Computed values

* fluorite CaF2, Y_Ca-F_i complex, ground-state structure at each charge state q: HSE06 (remark: the supercell may bias an open shell's anisotropy; not checked against measurements) lower bound over defect orientations of the formation energy change per unit tensile biaxial strain in the (001) plane, charge +1, Fermi level at VBM -55 meV/%, upper bound over defect orientations of the formation energy change per unit tensile biaxial strain in the (001) plane, charge +1, Fermi level at VBM -48 meV/%, rate of change of the formation energy with uniaxial-stress tensile strain along [110], q = +1, Fermi energy at the valence band edge, lowest value over orientations -28 meV/%, max. dE_f/dε over orientations (uniaxial stress ∥ [110], tensile ε > 0, q = +1, E_F = E_VBM) 3 meV/%
* zircon-type HfSiO4, point defect Br_i, in the lowest-lying minimum on its diffusion path: r2SCAN (remark: a rival form or path lies close; not checked against measurements) relaxation volume ΔV_rel of the +1 charge state, Fermi energy at the valence band edge 14.8 Å3, relaxation volume at charge +1, Fermi level at the bottom of the conduction band 18.8 Å3
* 4H-SiC, vanadium-on-silicon substitution neighboring interstitial hydrogen, quasi-cubic Si site, spin moment 1 μB in charge state +1 and 2 μB in charge state 0: r2SCAN (remark: such values missed their lab check) E_rel (q = +1, from the q = 0 geometry) 0.44 eV, mean number of phonons emitted (Huang–Rhys factor) on relaxing in charge state +1 from the charge 0 geometry 12, effective mode energy in charge state +1, one-dimensional +1/0 configuration coordinate 32 meV, E_rel (q = 0, from the q = +1 geometry) 0.45 eV, mean number of phonons emitted (Huang–Rhys factor) on relaxing in charge state 0 from the charge +1 geometry 13, effective mode energy in charge state 0, one-dimensional +1/0 configuration coordinate 30 meV
* In-Ga-Zn oxide (amorphous, 2:1:3 metal atomic ratio), O atom (bonded to 2 In and 1 Zn at 2.06 to 2.17 Å), pristine structure from quench run 7: r2SCAN (remark: such values missed their lab check; a learned potential made the glass) ¹⁷O quadrupole coupling constant (C_Q) -2.15 MHz, electric-field-gradient (EFG) asymmetry η 0.13
* AlN(10-10) with all Al on-top sites singly occupied by NH2 and all N on-top sites by H, band of the rock of NH2 bonded to Al (mixed with the Al-N stretch of NH2 bonded to Al; 4 modes per cell) at the reacting site after the step N-H* + N-Hf(NH2)3* → (N)2Hf(NH2)2* + NH3 (earlier: HfCl4 binds at N-H and loses Cl as HCl, then NH3 replaces the grafted group's Cl with NH2, releasing HCl (three times)), 0.9 nm² surface cell: PBEsol (remark: not checked against measurements; the product may have lower forms) integrated IR absorption intensity per cell, polarised along the surface normal 9.7 km/mol
* In-Ga-Zn oxide (amorphous, 3:1:2 metal atomic ratio), O atom (bonded to 2 In and 1 Ga; 3.44 Å from the defect) at interstitial H (charge +1; as a hydroxyl; nearest metals Zn at 2.4 Å, Zn at 2.5 Å, Zn at 2.7 Å, Zn at 2.8 Å and Ga at 3.1 Å): LAK on r2SCAN geometries (remark: such values missed their lab check; a learned potential made the glass) ¹⁷O quadrupole coupling constant (C_Q) 3.07 MHz
* pristine Ir(111), Cl atom (bonded to Nb, and to Ir of the surface; one of 4 alike) of intact adsorbed NbCl5, surface coverage 0.98 nm⁻²: r2SCAN ΔSCF on r2SCAN+rVV10 geometries (remark: its lab check passed, but had no case like this) Cl 2p3/2 binding energy (referenced to the Fermi level, calibrated to one measured line) 198.10 eV
* amorphous Ga-Zn oxide (Ga:Zn = 1:5), Zn atom (bonded to 4 O; 2.97 Å from the defect) at interstitial H (charge -1; as H on metal; nearest metals Zn at 1.6 Å, Zn at 1.7 Å, Zn at 2.7 Å, Zn at 2.9 Å and Zn at 3.0 Å): HSE06 on r2SCAN geometries (remark: such values missed their lab check; a learned potential made the glass; usually not the lowest form at this charge; includes a lasting rearrangement of the glass) QCC C_Q for Zn-67 -16.6 MHz
* alpha-cristobalite SiO2 (101) surface carrying 4.9 × 10¹⁴ single silanols/cm², band of the O-H stretch of hydrogen-bonded OH bonded to Si (one mode per cell) at the reacting site before the step Hf-O-H* + SiMe3(NMe2) → Hf-O-SiMe3* + HNMe2 (earlier: HfCl4 binds at O-H and loses Cl as HCl, then H2O replaces the grafted group's Cl with OH, releasing HCl (three times)), 1.6 nm² surface cell: r2SCAN+rVV10 ⟨d⟩ of the stretching bonds 0.984 Å, bond-projected interatomic force constant in Cartesian coordinates 39.0 eV/Å², H···O hydrogen-bond length 1.77 Å
* In-Ga-Zn oxide (amorphous, 3:2:1 metal atomic ratio), O atom (bonded to 2 In and 2 Ga at 1.83 to 2.22 Å), pristine structure from quench run 5: HSE06 on r2SCAN geometries (remark: such values missed their lab check; a learned potential made the glass) ¹⁷O quadrupole coupling constant (C_Q) -3.08 MHz
* Cl/Si(100) at a coverage of 10.2 atoms/nm² (starting from the clean p(2×2) buckled-dimer surface), one impact of a neutral 25 eV Kr atom, impinging along the normal, aimed 0.1 Å from the highest Si, with the line 1.85 Å from an Cl atom 1.0 Å over the top and 0.10 Å from an Si atom in the top level, surface at 0 K, depths below the host's highest atom (above it negative): r2SCAN molecular dynamics (remark: one trajectory, not a mean) ΔPE at 1.3 fs -0.02 eV, ΔPE at 9.8 fs 0.09 eV, ΔPE at 18.5 fs 0.95 eV, ΔPE at 27.4 fs 4.34 eV, ΔPE at 37.8 fs 10.52 eV, ΔPE at 43.2 fs 12.06 eV
* Ca2Pt2Cd (Immm, #71): r2SCAN with spin–orbit coupling (remark: not checked against measurements) ballistic conductance per unit area across the (001) plane 0.338 ×10¹⁵ S/m², ballistic conductance per unit area across the (100) plane 0.534 ×10¹⁵ S/m², ballistic conductance per unit area across the (010) plane 0.476 ×10¹⁵ S/m², ballistic conductance per unit area across the (110) plane 0.522 ×10¹⁵ S/m², ballistic conductance per unit area across the (101) plane 0.531 ×10¹⁵ S/m², ballistic conductance per unit area across the (011) plane 0.446 ×10¹⁵ S/m²